First-principles data

Compound  System  Method  Remark  Result
amorphous indium gallium zinc oxide with an atomic ratio of In:Ga:Zn = 2:1:2  In atom (bonded to 5 O; to 6 O without the defect; 3.76 Å from the defect) at an O vacancy holding one H (charge +1; as H on metal; the missing O was bonded to 3 In and 1 Zn; nearest metals In at 1.8 Å, Zn at 2.0 Å, In at 2.2 Å, Ga at 3.5 Å and Zn at 3.7 Å)  LAK on r2SCAN geometries  such values missed their lab check, which had only other elements; a learned potential made the glass; includes a lasting rearrangement of the glass  ¹¹⁵In NQCC (C_Q) -355 MHz
amorphous In-Ga-Zn oxide (In:Ga:Zn = 2:3:1)  In atom (bonded to 7 O; to 6 O without the defect; 3.33 Å from the defect) at an O vacancy with one H 6.0 Å away (charge -1; as H on metal; the missing O was bonded to 1 In and 2 Ga; the metals nearest to the vacant site are In at 2.0 Å, Zn at 2.3 Å, Ga at 2.5 Å, Ga at 3.0 Å and In at 3.1 Å)  LAK on r2SCAN geometries  such values missed their lab check, which had only other elements; a learned potential made the glass; it may ionize in a larger cell; metals trap two of the electrons, and in HSE06 such forms are almost never as stable as charge +1  ¹¹⁵In NQCC (C_Q) 200 MHz
amorphous In-Ga-Zn oxide (In:Ga:Zn = 10:1:1)  In atom (bonded to 5 O at 2.09 to 2.24 Å), defect-free, quenched sample 6  HSE06 on r2SCAN geometries  such values missed their lab check, which had only other elements; a learned potential made the glass  ¹¹⁵In NQCC (C_Q) 354 MHz
amorphous In2O3  In atom (bonded to 5 O; 2.33 Å from the defect) at an O vacancy with one H 3.3 Å away (charge -1; as H on metal; the missing O was bonded to 3 In; the metals nearest to the vacant site are In at 1.4 Å, In at 1.9 Å, In at 2.3 Å, In at 3.1 Å and In at 3.8 Å)  LAK on r2SCAN geometries  such values missed their lab check, which had only other elements; a learned potential made the glass; metals trap two of the electrons, and in HSE06 such forms are almost never as stable as charge +1  ¹¹⁵In NQCC (C_Q) -227 MHz
a-InZnO (In:Zn = 5:1)  In atom (bonded to 5 O at 2.09 to 2.22 Å), sample 3, generated by quenching, no defect introduced  DFT-r2SCAN  such values missed their lab check, which had only other elements; a learned potential made the glass  ¹¹⁵In NQCC (C_Q) 249 MHz; electric field gradient asymmetry parameter 0.71
a-InZnO (In:Zn = 2:1)  In atom (bonded to 6 O at 2.08 to 2.34 Å), sample 5, generated by quenching, no defect introduced  HSE06 on r2SCAN geometries  such values missed their lab check, which had only other elements; a learned potential made the glass  ¹¹⁵In NQCC (C_Q) 271 MHz
a-InGaO (In:Ga = 3:1)  In atom (with a share of the trapped electrons; neighbours O at 2.06, 2.13, 2.23 and 2.27 Å; nearest metal In at 2.71 Å; 2.03 Å from the defect) at an O vacancy with one H 3.7 Å away (charge -1; as H on metal; the missing O was bonded to 2 In and 1 Ga; the metals nearest to the vacant site are In at 2.0 Å, In at 2.0 Å, In at 3.4 Å, In at 3.4 Å and In at 3.5 Å)  LAK on r2SCAN geometries  such values missed their lab check, which had only other elements; a learned potential made the glass; metals trap two of the electrons, and in HSE06 such forms are almost never as stable as charge +1  ¹¹⁵In NQCC (C_Q) 323 MHz; electric field gradient asymmetry parameter 0.85
amorphous In-Ga-Zn oxide (In:Ga:Zn = 5:1:6)  In atom (bonded to 5 O at 2.07 to 2.14 Å), defect-free, quenched sample 5  DFT-r2SCAN  such values missed their lab check, which had only other elements; a learned potential made the glass  ¹¹⁵In NQCC (C_Q) 160 MHz; electric field gradient asymmetry parameter 0.86
a-InZnO (In:Zn = 1:1)  In atom (with a share of the trapped electrons; neighbours O at 2.16, 2.18, 2.23, 2.24 and 2.25 Å; nearest metal Zn at 2.92 Å; 1.94 Å from the defect) at an O vacancy with one H 3.4 Å away (charge -1; as H on metal; the missing O was bonded to 3 In and 1 Zn; the metals nearest to the vacant site are Zn at 1.6 Å, In at 1.9 Å, In at 1.9 Å, In at 2.8 Å and In at 3.4 Å)  LAK on r2SCAN geometries  such values missed their lab check, which had only other elements; a learned potential made the glass; it may ionize in a larger cell; metals trap two of the electrons, and in HSE06 such forms are almost never as stable as charge +1; the sign means little, as η is near 1  ¹¹⁵In NQCC (C_Q) 60 MHz; electric field gradient asymmetry parameter 0.98
amorphous InGaZnO4  In atom (bonded to 6 O; 3.71 Å from the defect) at an O vacancy with one H 2.3 Å away (charge +1; as H on metal; the missing O was bonded to 1 In, 1 Ga and 2 Zn; the metals nearest to the vacant site are Ga at 2.0 Å, Zn at 2.2 Å, Zn at 2.4 Å, In at 3.0 Å and Ga at 3.1 Å)  DFT-r2SCAN  such values missed their lab check, which had only other elements; a learned potential made the glass  ¹¹⁵In NQCC (C_Q) -154 MHz; electric field gradient asymmetry parameter 0.34
a-InGaO (In:Ga = 1:2)  In atom (neighbours O at 2.08, 2.10, 2.14, 2.17 and 2.34 Å; nearest metal Ga at 2.98 Å; 2.14 Å from the defect) at an O vacancy (charge +2; the missing O was bonded to 2 In and 1 Ga; nearest metals Ga at 2.0 Å, In at 2.1 Å, In at 2.5 Å, In at 3.0 Å and In at 3.2 Å)  LAK on r2SCAN geometries  such values missed their lab check, which had only other elements; a learned potential made the glass  ¹¹⁵In NQCC (C_Q) 305 MHz; electric field gradient asymmetry parameter 0.24
amorphous indium gallium zinc oxide with an atomic ratio of In:Ga:Zn = 3:1:1  In atom (bonded to 6 O; 2.88 Å from the defect) at an O vacancy holding two H (charge 0; as two H on metals; the missing O was bonded to 4 In; nearest metals In at 2.1 Å, In at 2.2 Å, In at 2.4 Å, In at 2.6 Å and In at 3.8 Å)  HSE06 on r2SCAN geometries  such values missed their lab check, which had only other elements; a learned potential made the glass; the structure isn't a minimum in HSE06  ¹¹⁵In NQCC (C_Q) 239 MHz
a-InGaO (In:Ga = 1:1)  In atom (bonded to 5 O; 3.15 Å from the defect) at interstitial H (charge -1; as a hydroxyl; nearest metals Ga at 2.6 Å, In at 2.6 Å, In at 2.6 Å, Ga at 3.1 Å and In at 3.2 Å)  HSE06 on r2SCAN geometries  such values missed their lab check, which had only other elements; a learned potential made the glass; it may ionize in a larger cell; metals trap two of the electrons, and in HSE06 such forms are almost never as stable as charge +1; includes a lasting rearrangement of the glass  ¹¹⁵In NQCC (C_Q) 235 MHz
amorphous indium gallium zinc oxide with an atomic ratio of In:Ga:Zn = 3:2:1  In atom (bonded to 6 O; 3.57 Å from the defect) at an O vacancy holding one H (charge -1; as H on metal; the missing O was bonded to 1 In, 1 Ga and 1 Zn; nearest metals In at 1.7 Å, Ga at 1.8 Å, Ga at 2.7 Å, Ga at 3.1 Å and In at 3.7 Å)  LAK on r2SCAN geometries  such values missed their lab check, which had only other elements; a learned potential made the glass; metals trap two of the electrons, and in HSE06 such forms are almost never as stable as charge +1; includes a lasting rearrangement of the glass  ¹¹⁵In NQCC (C_Q) 292 MHz
a-InZnO (In:Zn = 1:5)  In atom (bonded to 5 O; 3.67 Å from the defect) at an O vacancy (charge 0; the missing O was bonded to 2 In and 2 Zn; nearest metals In at 1.2 Å, Zn at 2.0 Å, In at 2.5 Å, Zn at 2.7 Å and Zn at 3.6 Å)  LAK on r2SCAN geometries  such values missed their lab check, which had only other elements; a learned potential made the glass  ¹¹⁵In NQCC (C_Q) 327 MHz
amorphous In-Ga-Zn oxide (In:Ga:Zn = 2:1:3)  In atom (bonded to 6 O at 2.11 to 2.24 Å), defect-free, quenched sample 3  HSE06 on r2SCAN geometries  such values missed their lab check, which had only other elements; a learned potential made the glass  ¹¹⁵In NQCC (C_Q) -182 MHz
a-InGaO (In:Ga = 2:1)  In atom (bonded to 7 O at 2.06 to 2.52 Å), sample 7, generated by quenching, no defect introduced  DFT-r2SCAN  such values missed their lab check, which had only other elements; a learned potential made the glass  ¹¹⁵In NQCC (C_Q) -163 MHz; electric field gradient asymmetry parameter 0.83
a-InGaO (In:Ga = 1:5)  In atom (bonded to 6 O; 3.72 Å from the defect) at an O vacancy (charge +2; the missing O was bonded to 3 Ga; nearest metals Ga at 1.6 Å, Ga at 2.0 Å, Ga at 2.1 Å, In at 2.9 Å and Ga at 3.6 Å)  LAK on r2SCAN geometries  such values missed their lab check, which had only other elements; a learned potential made the glass  ¹¹⁵In NQCC (C_Q) -287 MHz
amorphous indium gallium zinc oxide with an atomic ratio of In:Ga:Zn = 4:1:1  In atom (bonded to 5 O; 3.03 Å from the defect) at interstitial H (charge -1; as a hydroxyl; nearest metals Zn at 2.3 Å, In at 2.6 Å, In at 2.6 Å, Zn at 2.9 Å and In at 3.0 Å)  HSE06 on r2SCAN geometries  such values missed their lab check, which had only other elements; a learned potential made the glass; it may ionize in a larger cell; metals trap two of the electrons, and in HSE06 such forms are almost never as stable as charge +1  ¹¹⁵In NQCC (C_Q) 430 MHz
amorphous In-Ga-Zn oxide (In:Ga:Zn = 5:1:3)  In atom (bonded to 6 O; to 5 O without the defect; 3.16 Å from the defect) at an O vacancy holding one H (charge -1; as H on metal; the missing O was bonded to 2 In and 2 Zn; nearest metals In at 1.6 Å, In at 2.0 Å, Zn at 2.1 Å, Zn at 3.2 Å and Zn at 3.5 Å)  LAK on r2SCAN geometries  such values missed their lab check, which had only other elements; a learned potential made the glass; metals trap two of the electrons, and in HSE06 such forms are almost never as stable as charge +1; the sign means little, as η is near 1  ¹¹⁵In NQCC (C_Q) -323 MHz
amorphous indium gallium zinc oxide with an atomic ratio of In:Ga:Zn = 1:4:1  In atom (bonded to 5 O at 2.05 to 2.19 Å), sample 8, generated by quenching, no defect introduced  HSE06 on r2SCAN geometries  such values missed their lab check, which had only other elements; a learned potential made the glass  ¹¹⁵In NQCC (C_Q) 209 MHz
amorphous indium gallium zinc oxide with an atomic ratio of In:Ga:Zn = 3:1:2  In atom (bonded to 6 O; 3.05 Å from the defect) at an O vacancy with one H 3.6 Å away (charge -1; as H on metal; the missing O was bonded to 3 In and 1 Ga; the metals nearest to the vacant site are Zn at 1.5 Å, Ga at 1.6 Å, In at 2.5 Å, Zn at 2.8 Å and Zn at 3.5 Å)  LAK on r2SCAN geometries  such values missed their lab check, which had only other elements; a learned potential made the glass; it may ionize in a larger cell; metals trap two of the electrons, and in HSE06 such forms are almost never as stable as charge +1  ¹¹⁵In NQCC (C_Q) 261 MHz